At the HSE06 hybrid DFT level, GaTiSi in Cmcm (+1.6% [010] uniaxial strain) shows a calculated E_gap of 0.00 eV. At the HSE06+D3 level, ICl3 in P-1 (at 6 GPa) shows a calculated E_gap of 2.50 eV. At the HSE06 hybrid DFT level, CdBeGe2As4 in I-4 shows a calculated E_gap of 1.02 eV. According to HSEsol+SOC, A15 PtTi3 (+2% equibiaxial strain in (111)) has a calculated E_gap of 0.00 eV. Experimentally, unstrained PtTi3 (A15, Pm-3n) has a band gap of 0 eV (a metal, no gap).